Calculated properties

Compound	Symmetry	System	Theory	Remark	Midgap formation energy [eV]
NaCl-type magnesium selenide	-	lithium interstitial, growth conditions giving the lowest defect formation energy	r2SCAN with HSE06 band edges	-	0.41
MgCu2O4	I4_1/a, tetragonal	nitrogen replacing oxygen, host decomposition products as atomic reservoirs	r2SCAN with HSE06 band edges	-	4.37
PdSe2O5	C2/c, monoclinic	nitrogen replacing oxygen, Wyckoff position 8f (0.13, 0.23, 0.51), chemical potentials set by the host's decomposition products	r2SCAN+rVV10 with HSE06 band edges	-	3.56
calcium orthostannate (Ca2SnO4)	Imma, orthorhombic	hydrogen interstitial, growth conditions giving the lowest defect formation energy	r2SCAN with HSE06 band edges	further charges may be stable	0.24
γ-tellurium dioxide	-	sulfur replacing oxygen, Wyckoff position 4a at (0.17, 0.25, 0.22), chemical potentials most favourable to the defect	r2SCAN with HSE06 band edges	further charges may be stable	1.75
GeAsSe	Pnna	I on Se's site, in the growth that favours it most	r2SCAN+rVV10 with HSE06 band edges	further charges may be stable	1.58
Ca2Zr3O8	C2/m	La on Ca's site, in the growth that favours it most	r2SCAN with HSE06 band edges	further charges may be stable	-1.87
Cr2GaRbO8	C2/m, monoclinic	phosphorus replacing chromium, host decomposition products as atomic reservoirs	r2SCAN with HSE06 band edges	-	1.15
hexagonal zinc telluride	P6_3mc, hexagonal	iodine replacing tellurium, growth conditions giving the lowest defect formation energy	r2SCAN+rVV10 with HSE06 band edges	-	0.82
lanthanum selenite (La2(SeO3)3)	Pnma, orthorhombic	oxygen interstitial, growth conditions giving the lowest defect formation energy	r2SCAN with HSE06 band edges	further charges may be stable	0.99
Sr2GeO4	P21/c	interstitial Sr, in the growth that favours it most	r2SCAN with HSE06 band edges	further charges may be stable	2.51
orthorhombic calcium stannate	-	lithium replacing calcium, growth conditions giving the lowest defect formation energy	r2SCAN with HSE06 band edges	-	1.11